Crystal & Symmetry & Case & Theory & Length of the shortest H–Hf bond at the defect center [Å] \\
\hline
hafnia & #29 & complex formed by H at an interstitial site and a substitutional Zr impurity at the Hf site (H_i–Zr_Hf), charge -1, C1 symmetry & HSE06 at r2SCAN's lattice & 1.954 \\